DFT results

compound; space group; case; functional; remark; result
AlN(10-10) fully covered with Al–NH2 and N–H groups (one adsorbate per top-layer Al or N); -; gain peak (mostly the N-H stretch of weakly hydrogen-bonded NH bonded to three Al) in the infrared difference spectrum (after less before, reacting groups only, field normal to the surface, 20 cm-1 line width) of the step N-H* + HfCl4 → N-HfCl3* + HCl, supercell cross-section 0.9 nm²; r2SCAN+rVV10; "noisy force constants; the product may have lower forms"; harmonic wavenumber 3337 cm-1
GaN(10-10) fully covered with Ga–NH2 and N–H groups (one adsorbate per top-layer Ga or N); -; band of the scissor of NH2 bonded to Ga (6 modes per cell), supercell cross-section 1.0 nm²; DFT (PBEsol); -; harmonic wavenumber (intensity-weighted mean) 1489 cm-1
amorphous Al2O3 with a surface OH density of 7.2 nm⁻²; -; band of the bend of OH bonded to Al (one mode per cell) at the reacting site before the step O-H* + SiMe3(NMe2) → O-SiMe3* + HNMe2, supercell cross-section 1.1 nm²; r2SCAN+rVV10; "such values missed their lab check in r2SCAN+rVV10; one small patch, and a learned potential made the glass"; "harmonic wavenumber 674 cm-1; harmonic wavenumber with D in place of H 562 cm-1"
α-quartz silica; P3_221; H(i)-Mg(Si) complex, charge -1, C1 symmetry, local vibrational mode: the 3rd highest of 3, mostly of atoms other than the defect's H, in a phonon gap; HSE06 at r2SCAN's lattice; its lab check passed, but had no case like this; harmonic wavenumber (72-site cell, one k-point) 923 cm-1
NH2/NH-terminated β-Si3N4(0001) (6.0 NH2 nm⁻², 6.0 NH nm⁻²); -; band of the N-H stretch of hydrogen-bonded NH bonded to two Si (one mode per cell) at the reacting site after the step N-H* + SiH3(NiPr2) → N-SiH3* + HNiPr2, supercell cross-section 1.5 nm²; rev-vdW-DF2; "such values missed their lab check in r2SCAN+rVV10; the product may have lower forms"; harmonic wavenumber 3272 cm-1
HfSiO4; I41/amd; P on Si's site next to interstitial H, charge 0, Cs symmetry, local vibrational mode: the highest of 6, mainly a stretch of P-H; PBEsol at r2SCAN's lattice; rough, as the stretch pulls hard on its neighbours; harmonic wavenumber 2506 cm-1
amorphous HfO2 with 6.7 F atoms/nm²; -; "band of the skeletal bend at Hf bonded to five F and O (mixed with the skeletal bend at Hf bonded to two F and four O; 2 modes per cell), supercell cross-section 1.2 nm²"; r2SCAN+rVV10; "such values missed their lab check in r2SCAN+rVV10; one small patch, and a learned potential made the glass; less sure, as it couples to atoms that were held"; harmonic wavenumber (intensity-weighted mean) 499 cm-1
gaseous RhCl(OH); -; name: chloro(hydroxo)rhodium; ωB97X-D3(BJ); -; "harmonic wavenumber (mode 1 of 6 in ascending order) 100 cm-1; harmonic wavenumber (mode 2 of 6 in ascending order) 132 cm-1; harmonic wavenumber (mode 3 of 6 in ascending order) 392 cm-1; harmonic wavenumber (mode 4 of 6 in ascending order) 508 cm-1; harmonic wavenumber (mode 5 of 6 in ascending order) 680 cm-1; harmonic wavenumber (mode 6 of 6 in ascending order) 3904 cm-1"
gaseous AlCl3⁻; -; doublet, anion of: aluminium trichloride; ωB97X-D3(BJ); -; "harmonic wavenumber (mode 1 of 6 in ascending order) 126 cm-1; harmonic wavenumber (mode 2 of 6 in ascending order) 126 cm-1; harmonic wavenumber (mode 3 of 6 in ascending order) 192 cm-1; harmonic wavenumber (mode 4 of 6 in ascending order) 386 cm-1; harmonic wavenumber (mode 5 of 6 in ascending order) 455 cm-1; harmonic wavenumber (mode 6 of 6 in ascending order) 456 cm-1"
hydroxylated (0001) surface of wurtzite ZnO with 5.6 bridging OH groups per nm²; -; "band of the bend of OH bonded to three Zn (the lower in wavenumber of 2 such; one mode per cell) at the reacting site before the step O-H* + MoO2Cl2 → O-MoO2Cl* + HCl, supercell cross-section 1.1 nm²"; r2SCAN+rVV10; "such values missed their lab check in r2SCAN+rVV10; the slab has an unscreened polarization field; less sure, as it couples to atoms that were held"; "harmonic wavenumber 437 cm-1; harmonic wavenumber with D in place of H 345 cm-1"
Si(100)-(2×1), with one NH2 and one H on each dimer, and every NH2 on the same side of the row; -; loss peak (mostly the antisymmetric N-H stretch of NH2 bonded to Si) in the infrared difference spectrum (after less before, reacting groups only, field normal to the surface, 20 cm-1 line width) of the step N-H* + MoO2Cl2 → N-MoO2Cl* + HCl, 1.2 nm² cell; r2SCAN+rVV10; the product may have lower forms; harmonic wavenumber 3566 cm-1
H-covered 4H-SiC(000-1) with bilayer steps; -; "band of the antisymmetric deformation of SiH3 bonded to Si (2 modes per cell) at the reacting site after the step SiH2(g) + H* → SiH3* (at a surface Si atom at a step's edge; with very narrow terraces), 2.6 nm² cell"; r2SCAN+rVV10; the product may have lower forms; "harmonic wavenumber (intensity-weighted mean) 948 cm-1; harmonic wavenumber with D in place of H 679 cm-1"
gaseous AsO2I; -; name: iododioxoarsenic; ωB97X-D3(BJ); -; "harmonic wavenumber (mode 1 of 6 in ascending order) 172 cm-1; harmonic wavenumber (mode 2 of 6 in ascending order) 224 cm-1; harmonic wavenumber (mode 3 of 6 in ascending order) 238 cm-1; harmonic wavenumber (mode 4 of 6 in ascending order) 342 cm-1; harmonic wavenumber (mode 5 of 6 in ascending order) 995 cm-1; harmonic wavenumber (mode 6 of 6 in ascending order) 1099 cm-1"
monoclinic ZrO2; P21/c; interstitial C, charge +4, C1 symmetry, local vibrational mode: the 2nd highest of 4; r2SCAN meta-GGA; "its lab check passed, but had no case like this; the structure may be metastable in r2SCAN"; "harmonic wavenumber 1425 cm-1; harmonic wavenumber (¹³C in place of ¹²C at the defect's C) 1386 cm-1; harmonic wavenumber (¹⁸O in place of ¹⁶O at an O 1.29 Å from the defect's C) 1413 cm-1"
cubic indium oxide; -; C(O)-C(O) complex, charge +4, C1 symmetry, local vibrational mode: the 2nd highest of 6 found about its light atoms; r2SCAN meta-GGA; "its lab check passed, but had no case like this; further local modes may be missing"; "harmonic wavenumber 1189 cm-1; harmonic wavenumber (¹³C in place of ¹²C at both of the defect's C) 1155 cm-1"
hexagonal lanthanum oxide; -; H(i)-H(i) complex, charge +2, at a 4-fold site of O, C1 but nearly Cs symmetry, local vibrational mode: the highest of 6, shared by the defect's H and H; RPBE at r2SCAN's lattice; -; harmonic wavenumber 3095 cm-1
beta-Ga2O3; C2/m; Ti on Ga's site next to interstitial O, charge +1, at a 6-fold site of Ga and a 3-fold site of O, C1 symmetry, local vibrational mode: the only one, mainly a stretch of O-O; r2SCAN meta-GGA; its lab check passed, but had no case like this; "harmonic wavenumber 863 cm-1; harmonic wavenumber (¹⁸O in place of ¹⁶O at the defect's O) 845 cm-1; harmonic wavenumber (¹⁸O in place of ¹⁶O at an O 1.49 Å from the defect's O) 838 cm-1"
gaseous SnFBr⁻; -; doublet, anion of: bromofluorotin; ωB97X-D3(BJ); -; "harmonic wavenumber (mode 1 of 3 in ascending order) 116 cm-1; harmonic wavenumber (mode 2 of 3 in ascending order) 196 cm-1; harmonic wavenumber (mode 3 of 3 in ascending order) 487 cm-1"
otherwise H-covered Ge(110); -; band of the bend of GeH bonded to three Ge (4 modes per cell) at the reacting site after the step SiH3CH3(g) → SiH2CH3* + H* (at two bonded surface atoms (bare Ge and bare Ge)), 1.4 nm² cell; DFT (PBEsol); the product may have lower forms; harmonic wavenumber (intensity-weighted mean) 545 cm-1